Relaxed structures from a DFT study of the aqueous cleavage of the Al-P bond of Al(OH)2(H2O)-PH2 (a cluster model of AlP) by HF; 3 further explicit waters

They can include metastable forms and fragments. Learned potentials proposed many of the starting structures.

The reactants' complex (1 Al, 1 F, 13 H, 6 O and 1 P atoms, singlet), relaxed in B3LYP-D4 in a continuum of water:
22
pbc="F F F"
O 0.901 -0.131 0.598
Al -0.261 -0.859 -0.622
O -1.572 0.309 -0.704
O 0.653 -0.837 -2.159
P -0.881 -2.986 0.171
F 1.952 1.026 -2.846
O -0.14 0.52 2.876
O -2.478 1.158 1.687
O 2.54 1.693 -0.291
H 0.541 0.104 1.521
H -2.296 0.135 -1.323
H 1.076 -1.661 -2.444
H 1.369 0.185 -2.559
H -1.705 -3.301 -0.946
H 0.26 -3.67 -0.336
H 2.398 1.591 -1.26
H -1.046 0.773 2.55
H -0.276 -0.242 3.46
H -2.627 2.114 1.636
H -2.192 0.886 0.773
H 1.536 0.6 0.3
H 2.249 2.594 -0.082

The products' complex (1 Al, 1 F, 13 H, 6 O and 1 P atoms, singlet), relaxed in B3LYP-D4 in a continuum of water:
22
pbc="F F F"
O -1.278 2.268 1.145
Al -0.137 1.053 1.636
O -0.888 -0.589 1.359
O 1.398 0.992 0.798
P -0.308 0.959 -2.499
F 0.059 1.177 3.325
O 0.626 -2.668 1.094
O -2.574 -0.736 -0.625
O 2.432 -1.217 -0.292
H -1.416 2.4 0.197
H -0.304 -1.423 1.313
H 1.966 1.774 0.793
H 1.361 -2.245 0.572
H -0.31 1.287 -3.878
H 0.987 0.381 -2.492
H 2.212 -1.205 -1.236
H -1.582 -0.66 0.626
H 0.106 2.237 -2.049
H -3.383 -0.222 -0.471
H -2.076 -0.229 -1.301
H 2.078 -0.357 0.067
H 1.034 -2.977 1.918

An intermediate (1 Al, 1 F, 13 H, 6 O and 1 P atoms, singlet), relaxed in B3LYP-D4 in a continuum of water:
22
pbc="F F F"
O 2.491 0.184 1.296
Al 0.895 0.011 0.615
O -0.636 0.345 1.413
O 0.74 -1.89 0.713
P 0.968 2.777 0.524
F -1.15 -0.796 -2.278
O -2.563 0.821 -0.545
O 0.81 0.03 -1.219
O -1.312 -2.787 -0.574
H 2.942 -0.623 1.581
H -1.024 -0.386 1.914
H 1.515 -2.419 0.462
H -0.071 -2.301 0.247
H 1.085 3.391 1.79
H 1.964 3.522 -0.148
H -0.087 -0.347 -1.741
H -2.179 0.266 -1.255
H -1.916 0.709 0.191
H -2.127 -2.699 -0.057
H 1.171 0.775 -1.722
H -0.159 3.491 0.061
H -1.36 -2.076 -1.268

An intermediate (1 Al, 1 F, 13 H, 6 O and 1 P atoms, singlet), relaxed in B3LYP-D4 in a continuum of water:
22
pbc="F F F"
O -0.811 -3.126 -0.942
Al -0.117 0.593 -0.964
O 0.539 -0.888 -1.642
O -0.445 0.205 0.791
P -2.133 1.288 -1.956
F 1.098 1.813 -0.869
O 1.442 0.395 2.553
O 3.09 1.887 0.989
O -1.859 -1.915 1.232
H -0.313 -2.326 -1.264
H 0.771 -0.893 -2.582
H -1.031 -0.601 1.006
H 0.281 0.281 1.501
H -2.063 2.639 -1.515
H -1.558 1.556 -3.231
H -1.446 -3.33 -1.646
H 2.103 0.979 2.098
H 1.161 0.886 3.341
H 2.431 1.957 0.266
H 3.249 2.799 1.277
H -1.579 -2.443 0.437
H -2.81 -1.757 1.119

An intermediate (1 Al, 1 F, 13 H, 6 O and 1 P atoms, singlet), relaxed in B3LYP-D4 in a continuum of water:
22
pbc="F F F"
O -0.41 -1.427 -1.453
Al -0.252 -0.166 -0.242
O -0.795 -0.274 1.426
O -1.874 0.786 -0.706
P 2.097 -1.407 0.422
F 0.809 1.153 -0.62
O -2.102 2.19 1.516
O 0.907 -3.744 -1.928
O 0.24 3.484 0.736
H -1.216 -1.415 -1.989
H -0.229 -0.675 2.097
H -1.916 1.245 -1.561
H -2.132 1.443 0.011
H 3.073 -1.539 -0.59
H 2.159 -2.72 0.94
H 0.51 2.714 0.191
H -1.334 2.78 1.331
H 2.899 -0.769 1.395
H 0.419 -2.903 -1.731
H 0.7 -4.328 -1.184
H 0.123 4.209 0.104
H -1.677 1.362 1.835

An intermediate (1 Al, 1 F, 13 H, 6 O and 1 P atoms, singlet), relaxed in B3LYP-D4 in a continuum of water:
22
pbc="F F F"
O 0 0.537 1.15
Al -0.257 -0.945 0.236
O -2.122 -0.727 -0.166
O -0.37 -2.515 1.002
P 2.464 -1.36 0.595
F 0.196 -0.854 -1.434
O -2.691 1.484 -1.391
O -0.325 1.481 -2.732
O 2.155 1.715 2.273
H -0.781 1.092 1.284
H -2.757 -0.887 0.551
H -1.246 -2.923 1.04
H 0.296 2.164 -2.435
H 2.99 -2.539 0.019
H 3.023 -1.516 1.884
H 1.365 1.261 1.878
H 2.357 1.205 3.071
H 3.42 -0.456 0.08
H -1.869 1.588 -1.94
H -0.019 0.653 -2.302
H -2.408 0.129 -0.638
H -3.42 1.413 -2.026
